1. non-crystalline In–Ga–Zn oxide with [In]:[Ga]:[Zn] = 1:2:1, Ga atom (bonded to 4 O; 2.79 Å from the defect) at interstitial H (charge -1; as H on metal; nearest metals Ga at 1.6 Å, Ga at 2.4 Å, Ga at 2.7 Å, Ga at 2.8 Å and Zn at 3.4 Å): LAK on r2SCAN geometries (remark: such values missed their lab check; a learned potential made the glass; usually not the lowest form at this charge) ⁷¹Ga quadrupole coupling constant (C_Q) 24.4 MHz
2. gallium phosphide in F-43m, (111) ISF, normal strain of −3% across the plane (negative = compressive), σ⊥ held at the resulting value and its work included, one per 52 Å in a periodic cell: TASK on r2SCAN geometries (remark: not checked against measurements; a shift away from the gap comes only from the repetition) calculated decrease in band gap 0.018 eV, ΔE_VBM (E_VBM minus that of the perfect crystal) -0.010 eV, CBM shift relative to the perfect crystal -0.028 eV
3. HCOOH* → CHOH* + O* on Co(0001): optB88-vdW//rev-vdW-DF2 (remark: the same calculation in rev-vdW-DF2 missed its lab check; the barrier may be far too high, as the path may not begin at the reactant's lowest pose) activation energy (Ea) relative to the adsorbed reactant state 0.76 eV, TS energy vs. gas-phase reactant 0.08 eV
4. amorphous In-Ga-O with In:Ga = 3:1, O atom (bonded to 4 In at 2.12 to 2.35 Å), defect-free, melt-quenched sample 1: HSE06 on r2SCAN geometries (remark: such values missed their lab check; a learned potential made the glass; the sign means little, as η is near 1) NQCC C_Q for ¹⁷O -1.97 MHz
5. (2×1)-reconstructed Si0.5Ge0.5(100) with each dimer atom capped by one H, AsH3 adsorbed, surface cell area 1.22 nm²: transition-state theory on optB88-vdW//r2SCAN+rVV10 (remark: not checked against measurements; one random arrangement of the alloy) log10(k_des/s⁻¹) for molecular desorption at 150 °C 12.4, log10(k_des/s⁻¹) for molecular desorption at 250 °C 12.8, log10(k_des/s⁻¹) for molecular desorption at 350 °C 13.0, log10(k_des/s⁻¹) for molecular desorption at 450 °C 13.2
6. Sm-doped polar orthorhombic HfO2 (Pca2₁) with Sm on 12.5% of cation sites and charge-compensating vacancies on 3.12% of O sites, no applied stress, one SQS realization with cell contents Hf28Sm4O62: r2SCAN (remark: not checked against measurements) tr(ε∞)/3 4.60
7. clean (0001) facet of Ru, (cyclopentadienyl)tris(dimethylamido)hafnium adsorbed on a full inhibitor layer of aniline (bound by aniline → C6H6N* + ½ H2; 1.9 per nm²), less one molecule per cell,, lateral cell area 1.57 nm², under 10 Pa of gas: transition-state theory on optB88-vdW//r2SCAN+rVV10 (remark: not checked against measurements; with estimated vibrations) log10 of the equilibrium site occupancy (fraction of sites) by the intact molecule at 250 °C, neglecting reactions -1.1
8. hydroxylated monoclinic HfO2(-111), with 2.3 terminal OH and 2.3 bridging OH per nm², surface Hf atom (bonded to 6 O, and to O of the adsorbate; 1.6 Å below the adsorbate-free surface's top heavy atom) beside the adsorbed product of the step O-Hf(MeCp)2(OMe)* + H2O → O-Hf(MeCp)2(OH)* + MeOH (earlier: Hf(MeCp)2Me(OMe) binds at O-H and loses Me as CH4), coverage 0.76 per nm²: PBEsol ΔSCF on r2SCAN+rVV10 geometries (remark: its lab check passed, but had no case like this; the product may have lower forms; less sure for a transition metal in a compound) EB(Hf 4f7/2) − EB(substrate Hf 4f7/2) 0.13 eV
9. splitting of chemisorbed PCH3 into adsorbed CH3 and a phosphorus adatom on Al-terminated θ-CuAl2(001): optB88-vdW//rev-vdW-DF2 (remark: the same calculation in rev-vdW-DF2 missed its lab check) activation energy (Ea) relative to the adsorbed reactant state 1.15 eV
10. clean Si(001)-(2×1), reaction SiCl4(g) → SiCl3* + Cl* (dissociative adsorption; the two halves go to the two atoms of one dimer) at whichever two nearby dimer atoms give the lowest path (bare Si and bare Si), 2.36 nm² supercell: r2SCAN+rVV10 change in activation energy on including ZPE, with the adsorbed state as the initial state 0.00 eV, zero-point correction to ETS, with the separated reactants as the zero of energy 0.01 eV, ΔE_ZPE of adsorption, prior to reaction 0.01 eV, zero-point energy correction to the reaction energy from the separated reactants to the product 0.03 eV
11. the aqueous equilibrium [NbO(OH)4(H2O)]⁻ + C2H2O4 ⇌ [NbO(C2O4)(OH)2(H2O)]⁻ + 2 H2O, ligand, in any protonation state: oxalate: ωB97M-V/SMD//B3LYP-D4 with 12 explicit outer waters plus a DLPNO-CCSD(T) correction found without them (remark: not checked against measurements, and ωB97M-V/SMD's mean absolute error on binding constants is 1.8 log units) decadic logarithm of Keq at 25 °C 15.1
12. the gas-phase dissociative electron attachment e⁻ + Zn(SiMe3)2 → Zn(SiMe3) + SiMe3⁻: B2GP-PLYP-D3(BJ)//ωB97X-D3(BJ) (remark: not checked against measurements) thermochemical threshold Eth(0 K) 1.89 eV